Simulation summary

compound & symmetry & system & functional & remark & result \\
\hline
Al(CH3CH(CH2)CH3)3 adsorbed on Al/Ni-terminated NiAl(110) precovered with 2.4 Me-amd per nm² & - & 1.64 nm² cell, Me-amd: N,N'-dimethylacetamidinate & r2SCAN+rVV10//rev-vdW-DF2 & the same calculation in rev-vdW-DF2 missed its lab check on clean surfaces; it may split as it lands & energy of adsorption (negative = exothermic) -0.76 eV \\
amorphous GaZnO_x (Ga/Zn = 1/1) & - & O atom (bonded to 2 Ga and 1 Zn; 2.76 Å from the defect) at interstitial H (charge -1; as H on metal; nearest metals Ga at 1.6 Å, Zn at 1.7 Å, Zn at 2.7 Å, Ga at 2.7 Å and Ga at 3.2 Å) & HSE06 on r2SCAN geometries & such values missed their lab check; a learned potential made the glass; usually not the lowest form at this charge; includes a lasting rearrangement of the glass & ¹⁷O NMR quadrupolar coupling parameter C_Q 5.79 MHz \\
clean α-Al2O3(0001) & - & Cl atom (in Cl2Si; bonded to Si, and to Al of the surface; Cl-Si 2.17 Å, Cl-surface Al 2.39 Å) of the adsorbed product of the step SiCl3* → SiCl2* + Cl* (earlier: Si2Cl6 dissociates at its bond to SiCl3; SiCl3 = trichlorosilyl), coverage 0.73 × 10¹⁴ cm⁻² & r2SCAN on r2SCAN+rVV10 geometries & the product may have lower forms & Bader effective charge of chlorine in the ground state -0.76 e; QTAIM charge of Cl in the presence of the core hole, including the hole's charge -0.05 e; core-hole-induced increase in the adsorbate's Bader electron count (overestimates CT) 0.19 \\
(0001) surface of β-Si3N4 with 6.0 NH2 nm⁻² and 6.0 NH nm⁻² & - & etch step (*N)2(*NH)Si(NH2) + HBr(g) → (*N)2(*NH)SiBr + NH3(g) (HBr replacing NH2), 1.50 nm² slab cell & RPBE//r2SCAN+rVV10 & r2SCAN+rVV10 missed its lab check on barriers; a higher saddle may lie on the way; the saddle covers only a later part of the step & barrier height measured from the adsorbed state 1.94 eV \\
alpha-cristobalite SiO2 (101) surface carrying 4.9 × 10¹⁴ single silanols/cm² & - & band of the O-H stretch of OH bonded to Ru and Si (one mode per cell) at the reacting site before the step O-Ru(C5H5)* + H2O + H2O → O-Ru(OH)* + CpH + H2O (earlier: RuCp2 binds at O-H and loses Cp as CpH), 1.6 nm² per periodic cell & r2SCAN+rVV10 & such values missed their lab check in r2SCAN+rVV10 & harmonic normal-mode frequency 3787 1/cm; fundamental frequency in the Morse oscillator model 3602 1/cm; harmonic frequency with H replaced by D 2756 1/cm \\
OH-covered a-InGaZnO4 with 6.9 OH sites per nm² & - & reaction O-H* + ZrCp(NMe2)3 → O-Zr(C5H5)(NMe2)2* + HNMe2 (first ligand exchange), A_cell = 1.16 nm² & transition-state theory on HSE06-D3(BJ)//r2SCAN+rVV10 & r2SCAN+rVV10 missed its lab check on barriers; a barrierless path may exist; a higher saddle may lie on the way; one patch of a glass that a learned potential made & log10 of the rate constant (s⁻¹) for reaction from the adsorbed state at 100 °C -2.5; log10 of the rate constant (s⁻¹) for reaction from the adsorbed state at 200 °C 0.7; log10 of the rate constant (s⁻¹) for reaction from the adsorbed state at 300 °C 2.8; log10 of the rate constant (s⁻¹) for reaction from the adsorbed state at 400 °C 4.3 \\
clean Pd(100) surface after uptake of 0.8 Cl atoms/nm² & - & removal of one surface atom as Pd(g), 1.21 nm² slab cell & r2SCAN+rVV10 & not checked against measurements; an upper bound; its electronic state is in doubt; r2SCAN+rVV10's magnetism here may be an artefact & minimum removal energy over the sites sampled, any ligands coming from the surface 4.98 eV \\
GaAl3P4 & P-43m & interstitial Si, an ordered alloy & DD-RSH-CAM & - & shortest Si–P bond length, q = +1 2.25 angstrom; shortest Si–Ga bond length, q = 0 2.27 angstrom; shortest Si–P bond length, q = -1 2.28 angstrom; shortest Si–P bond length, q = -2 2.26 angstrom \\
amorphous In-Ga-Zn-O (In:Ga:Zn = 3:2:1) & - & O atom (bonded to 2 Ga and 1 Zn; to 1 In, 2 Ga and 1 Zn without the defect; 1.81 Å from the defect) at interstitial H (charge -1; as a hydroxyl; nearest metals Ga at 2.5 Å, Ga at 2.6 Å, Ga at 2.6 Å, In at 2.8 Å and In at 2.8 Å) & r2SCAN & such values missed their lab check; a learned potential made the glass; it may ionize in a larger cell; metals trap two of the electrons, and in HSE06 such forms are almost never as stable as charge +1; includes a lasting rearrangement of the glass; the sign means little, as η is near 1 & ¹⁷O NMR quadrupolar coupling parameter C_Q -3.54 MHz; ηQ 0.97 \\
the aqueous cleavage of the Sn-N bond of Sn(OH)3-NHSn(OH)3 (a cluster model of the oxidised surface of a nitride of Sn) by H2O2 (keeping its O-O bond) & - & 3 further explicit waters, etchant at 1 mol/L, a path on which the metal first binds the new group & B3LYP-D4/C-PCM & this method missed its lab check; the metal has fewer neighbors than in many solids, so may react far more easily than its film; the metal may hold too few waters; ωB97M-V's barriers on metals are below measured ones; forms with a further bridge, which can be much lower, were left out & Gibbs free energy increase at 25 °C between the two points that define the ωB97M-V barrier 62.7 kJ mol⁻¹ \\
hydroxylated wurtzite ZnO(0001) with a bridging OH density of 5.6 × 10¹⁴ cm⁻² & - & Cl atom (bonded to Al, and to Zn of the surface; Cl-Al 2.46 Å, Cl-surface Zn 2.63 Å) of intact adsorbed AlCl3, coverage 0.92 × 10¹⁴ cm⁻² & HSE06 ΔSCF on r2SCAN+rVV10 geometries & not checked against measurements; the slab has an unscreened polarization field; partly dissociated, with a bond stretched by over 18%; at best metastable, as a reacted form is lower; a bond of the surface opens & ΔBE(Cl 2p3/2) vs. Cl bonded to Al in AlCl3(g) -5.13 eV \\
interfacial Ni at coincident Mo(110)/Ti(0001) & - & areal solute density 1/1.05 nm⁻², commensurate 15:14 surface cells, θ = 0.4°, ε(Ti) = 1.4%, -0.6% & RPBE & not checked against measurements; an idealized interface, with no sites tried inside the Ti; the partner has distorted; may depend strongly on the coverage & lowest segregation energy, referenced to a substitutional site in bulk Mo (negative values favour segregation) -1.70 eV \\
interstitial Ge in amorphous Ta3N5 & - & electron chemical potential at midgap & r2SCAN+rVV10 on r2SCAN geometries & not checked against measurements; a learned potential made the glass & minimum-energy charge state q 4 e \\
amorphous In-Ga-Zn-O (In:Ga:Zn = 3:1:1) & - & H atom (of a hydroxyl; nearest O at 0.998 and 1.75 Å; its O has In at 2.18 Å (which has 6 O), In at 2.23 Å (5 O), In at 2.32 Å (5 O)) at interstitial H (charge +1; as a hydroxyl; nearest metals In at 2.6 Å, Ga at 2.7 Å, In at 2.7 Å, In at 2.9 Å and In at 3.0 Å) & LAK on r2SCAN geometries & such values missed their lab check, which had only other elements; a learned potential made the glass & electric quadrupole coupling constant C_Q of the ²H nucleus 0.199 MHz; ηQ 0.04 \\
reaction ScCp2* → Sc(cyclo[CCHCHCHCH])(Cp)* + H* on Sc/Si-terminated ScSi(010) (axes c < a < b) & - & - & RPBE//rev-vdW-DF2 & - & Ea from the adsorbed reactant 0.77 eV \\
V_Ge near the interface of SiO2 on a strain-relaxed Si0.25Ge0.75(001) substrate & - & 3.3 Å deep in Si0.25Ge0.75 from interface 2, site coordinated by 3 Ge and 1 Si & HSE06 & one site in one model & net magnetic moment (spin only) in charge state -3 1 μB; d_min(Ge–Ge) across the vacancy, q = -3 2.96 angstrom; Hirshfeld spin population of the most spin-polarized atom, Ge, charge state -3 0.18 μB \\
cobalt monosilicide & P2_13 & disorder due to antisite defects, Bragg–Williams order parameter 0.75, with 1 for perfect order and 0 for complete disorder, initialized ferromagnetically & r2SCAN on PBEsol geometries & this functional tends to overestimate metals' moments & site-averaged absolute magnetic moment 0.18 μB; maximum absolute atomic magnetic moment 1.77 μB \\
w-aluminium nitride & - & defect pair of a substitutional C impurity at the N site and a substitutional S impurity at the N site, charge +1, spin 1/2, about Cs symmetry, nucleus: Al with 3 N at 1.88 to 1.90 Å and 1 C at 1.94 Å, 1.94 Å from the atom with the most spin, mean of 2 alike & PBEsol on HSE06 geometries & - & ²⁷Al nuclear quadrupole coupling constant (NQCC) -4.64 MHz; spin density integrated over the atom's Voronoi cell 0.005 electrons \\
the reaction SiH2CH3* → SiHCH3* + H* on Si-terminated HfSi(210) (axes b < c < a) & - & - & r2SCAN+rVV10//rev-vdW-DF2 & not checked against measurements & surface reaction energy ΔE, each adsorbate in its own cell 0.17 eV \\
TiN(111) with a full monolayer of NH in the next-layer N positions & - & reaction N-H* + MgCp2 → N-Mg(C5H5)* + CpH (first ligand exchange), in-plane supercell area 0.93 nm² & RPBE//r2SCAN+rVV10 & not checked against measurements & E_ads of the unreacted molecule (negative = bound) 0.31 eV; ΔE_rxn from the separated reactants to the separated products -0.18 eV; E(adsorbed products) − E(separated reactants), before desorption 0.35 eV; desorption energy E_des (gaseous product) -0.53 eV \\
amorphous GaZnO_x (Ga/Zn = 1/2) & - & O atom (bonded to 1 Ga and 2 Zn; 3.54 Å from the defect) at interstitial H (charge -1; as a hydroxyl; nearest metals Ga at 2.4 Å, Ga at 2.6 Å, Zn at 2.6 Å, Zn at 2.8 Å and Zn at 3.0 Å) & r2SCAN & not checked against measurements; a learned potential made the glass; metals trap two of the electrons, and in HSE06 such forms are almost never as stable as charge +1; without the cell's charged background, about 0.2 eV higher per unit of positive charge; with the core hole its sign may differ & initial-state ΔBE(O 1s) vs. the O mean in the defect-free film -0.29 eV; ΔEB(O 1s, initial state) with respect to the same site in the defect-free cell 0.03 eV \\
a single Ta adatom on monolayer 1T-ZrS2 & - & - & transition-state theory on r2SCAN+rVV10 & this method missed its lab check on barriers; may depend on the cell and k-mesh & single-path hopping rate in the most favourable direction at 25 °C 7.3e-07 s⁻¹; single-path hopping rate in the most favourable direction at 100 °C 0.0043 s⁻¹; single-path hopping rate in the most favourable direction at 250 °C 86 s⁻¹; single-path hopping rate in the most favourable direction at 400 °C 21000 s⁻¹ \\
amorphous In-Ga oxide (In:Ga = 2:1) & - & O atom (bonded to 3 In and 1 Ga; 3.29 Å from the defect) at interstitial H (charge -1; as a hydroxyl; nearest metals In at 2.6 Å, In at 2.6 Å, Ga at 2.8 Å, Ga at 2.9 Å and In at 2.9 Å) & r2SCAN & not checked against measurements; a learned potential made the glass; it may ionize in a larger cell; metals trap two of the electrons, and in HSE06 such forms are almost never as stable as charge +1; includes a lasting rearrangement of the glass; without the cell's charged background, about 0.2 eV higher per unit of positive charge; with the core hole its sign may differ & initial-state ΔBE(O 1s) vs. the O mean in the defect-free film 0.10 eV; ΔEB(O 1s, initial state) with respect to the same site in the defect-free cell -0.08 eV \\
4H-carborundum & - & defect pair of a substitutional Ge impurity at the Si site and a substitutional S impurity at the C site, at h-C and h-Si lattice sites, total magnetization 0 μB for q = +2 and 1 μB for q = +1 & r2SCAN & the pair isn't bound at some charges; from an extrapolated curve; such barriers missed their lab check, and real ones can be far lower & height of the crossing point above the initial-state minimum in the configuration coordinate diagram, electron capture at q = +2 0.06 eV \\
wet-etch step in which aqueous HF cleaves the Si-H bond on silicon (modeled as the cluster SiH(SiH3)2-H) & - & 1 additional explicit water molecule(s), etchant 1 mol/L, direct mechanism without adduct & LC-ωPBE-D3(BJ)/SMD//B3LYP-D4 & this method missed its lab check; the change with temperature is unreliable & log10 of the Eyring rate constant per bond (s⁻¹) at 80 °C and 1 M etchant -11.0 \\
amorphous Ga-Zn oxide (Ga:Zn = 5:1) & - & O atom (bonded to 3 Ga; 3.14 Å from the defect) at interstitial H (charge -1; as a hydroxyl; nearest metals Ga at 2.3 Å, Ga at 2.6 Å, Ga at 2.7 Å, Zn at 3.0 Å and Ga at 3.2 Å) & r2SCAN & such values missed their lab check; a learned potential made the glass; metals trap two of the electrons; includes a lasting rearrangement of the glass & ¹⁷O NMR quadrupolar coupling parameter C_Q 5.44 MHz; ηQ 0.24 \\
h-BN & P63/mmc & Al on B's site next to N on B's site, at the measured lattice, charge +1, spin 1/2, about C1 symmetry, nucleus: N with 1 N at 1.38 Å and 2 B at 1.46 to 1.48 Å, 1.38 Å from the atom with the most spin & HSE06 & - & ¹⁴N principal hyperfine coupling constant (smallest in magnitude) -3.70 MHz; nitrogen-14 hyperfine interaction tensor eigenvalue with the middle absolute value -3.94 MHz; ¹⁴N HFC tensor principal value of greatest magnitude 14.3 MHz; core-polarization contribution to the ¹⁴N isotropic hyperfine coupling constant -5.00 MHz \\
an extra C atom in amorphous Ta50N32O18 & - & mean over cells, no tunneling & r2SCAN + harmonic transition-state theory & not checked against measurements; a most stable site has a host atom moved to another place, and a lower one may have been missed; a cell of the glass isn't fully settled; the settled glass's own saddles weren't calculated, which makes the barrier unsure; leaves out a cell with no converged saddle; for H in metallic glasses such barriers are mostly above the measured ones; a learned potential made the glass; may be off by several orders of magnitude & log₁₀[D(25 °C)/(m²/s)] -67.4; log₁₀[D(100 °C)/(m²/s)] -55.1; log₁₀[D(400 °C)/(m²/s)] -33.4 \\
monoclinic (P21/c) Hf0.5Zr0.5O2 with N on 3.12% of the anion sites and compensating vacancies on 1.56% of the O sites & - & clamped to the polar phase's (111) plane at +2% biaxial strain, in its own lowest orientation, one quasi-random Hf16Zr16O61N2 cell & LDA & not checked against measurements & pseudocubic short-axis length 4.915 angstrom; intermediate pseudocubic lattice parameter 5.067 angstrom; long-axis lattice parameter of the pseudocubic cell 5.282 angstrom \\
cobalt disilicide & Fm-3m & He bound to the Co vacancy, He with 8 Si and 5 Co neighbors, including vacancy formation, chemical potentials from gaseous He and pure Co & r2SCAN & not checked against measurements; a site further from the vacancy may bind it more & E_sol (no ZPE) 4.18 eV; dissolution energy including zero-point vibrational energy 4.31 eV \\
IrCp(CO)2 adsorbed on Ir(211) precovered with 7.7 CO per nm² & - & slab cell with a surface area of 1.82 nm² & optB88-vdW//rev-vdW-DF2 & the same calculation in rev-vdW-DF2 missed its lab check on clean surfaces; an adsorbate's ring lies on the surface, and has nearly left its metal; an adsorbed state may be short-lived & energy of adsorption (negative = exothermic) -2.82 eV \\
B2H6 adsorbed on bare hexagonal La2O3(0001) & - & molecular adsorbate, areal density 0.83 nm⁻² & r2SCAN+rVV10 & at best metastable, as a reacted form is lower in r2SCAN+rVV10 & slab deformation energy 0.02 eV; E(adsorbate in adsorbed geometry) − E(relaxed free adsorbate) 0.00 eV; ΔE_int of the deformed adsorbate and slab -0.39 eV; nonlocal vdW term of the adsorption energy -0.20 eV \\